First-principles data

Crystal; Space group; Theory; Calculated band gap Eg [eV]
SrNi3O4; Pm-3n; PBEsol+DMFT; 1.43